La4Ga2O9 (P21/c), Zr on La's site by the study of a defect in HSE06 (in r2SCAN's lattice) -> defect acceptor charge transition level (CTL) relative to EV from the HSE06 hybrid functional 4.54 eV, min(ET − EV, EC − ET) for the deepest defect level in HSE06 0.84 eV, impurity donor depth below the bottom of the conduction band with the HSE06 hybrid functional 0.84 eV
InSe₃Sn(101̄3) surface (P3̄1m, trigonal) by r2SCAN+rVV10 -> specific surface energy 0.3 J/m²
ordered Cd₀.₂Zn₀.₈Se (I4̄m2, tetragonal) by r2SCAN+rVV10 -> density ρ 5.41 g/cm3, energy above the lowest-energy combination of other phases 8 meV/atom, cohesion energy 2.94 eV/atom
BaP₃ (P2₁/c, monoclinic) by HSE06 -> computed smallest direct band-gap energy Eg,dir 2.16 eV
CoFe₃ (P4/mmm, tetragonal) by r²SCAN -> elongation of the equilibrium morphology 1, ECS flatness 1, weighted surface energy γ̄ (Wulff shape) 2.745 J/m², E_f of a 5 nm nanoparticle 0.115 eV/atom, equilibrium morphology sphericity 0.98
Ca35WN12Te18 (P1) by r2SCAN+rVV10 -> ΔHf -1.5 eV/atom
AlNaTe₂ (I4/mcm, tetragonal) by DD-RSH-CAM -> computed DD-RSH-CAM band gap 2.39 eV
Hg4CdSe5 (I-4m2) by r2SCAN+rVV10 -> computed bandgap energy 0.0 eV
BVO (Pbcn, orthorhombic), gap: HSE06, wavelength: 589, thickness: 500 by r2SCAN with spin-orbit coupling, by independent particles and with the shift to HSE06's gap, at 589 nm -> refractive index n at 589 nm with SOC (below the direct band gap) 2.53, birefringence at 589 nm (if below the direct band gap, with SOC) 0.081
beta-As2Te3 (R-3m) by HSE06+D3 -> computed smallest direct band-gap energy Eg,dir 0.28 eV, computed fundamental gap including spin–orbit effects 0.00 eV, density ρ 6.83 g/cm3, energy above the lowest-energy combination of other phases 10 meV/atom [measured: As2Te3 (C2/m): band gap 1.0 eV (298 K), density 6 g/cm³ (300 K)]
AlCa₃Co₁₆O₃₂ (C2, monoclinic) by r2SCAN+U -> bulk modulus B0 115 GPa
GeZr₃(310) surface (P4₂/n, tetragonal) by r2SCAN+rVV10 -> specific surface energy 2.1 J/m²
BaCu₉Ge₄(110) surface (I4/mcm, tetragonal) by r²SCAN -> WF 3.0 eV
C₅Hf₄Ta (R3̄m, rhombohedral) by r²SCAN -> density ρ 13.02 g/cm3, energy above the lowest-energy combination of other phases 12 meV/atom, cohesion energy 8.17 eV/atom, electronic density of states at the Fermi level N(EF) 0.18 per eV per atom
Ca₂PtSi(102̄) surface (P2₁/m, monoclinic) by r²SCAN -> WF 2.9 eV
hafnium indium carbide MAX phase(101̄1) surface (P6₃/mmc, hexagonal) by r²SCAN -> specific surface energy 2.1 J/m²
half-Heusler MgPdSb (F-43m), neutral Sb vacancy by r²SCAN -> total magnetic moment change ΔM upon vacancy formation 0.00 Bohr magnetons
Hf2Ru3Sb2 (R3m) by r2SCAN+rVV10 -> mean atomic volume 18 Å^3/atom
potassium oxalate(111) surface (Pbam, orthorhombic) by r2SCAN+rVV10 -> VBM depth below vacuum 5.1 eV
Cs8Cu16PtV7Se32 (P1), (1-11) surface by r2SCAN+rVV10 -> specific surface energy 0.2 J/m²
Bi₂GeTe₄ (R3̄m, rhombohedral) by r2SCAN+rVV10 -> net magnetic moment μ 0.0 μB/atom
O₆Sc₃V (R3̄, rhombohedral), start: r²SCAN by spin-polarised G₀W₀@r2SCAN -> energy of the lowest unoccupied d state above the CBM (G0W0 from r2SCAN) 0.00 eV
Ir7Pt (Fm-3m), (110) surface by r²SCAN -> WF 5.2 eV
IrPrSn₂ (Immm, orthorhombic) by r²SCAN -> density ρ 9.83 g/cm3, energy above the lowest-energy combination of other phases -20 meV/atom, electronic density of states at the Fermi level N(EF) 0.35 per eV per atom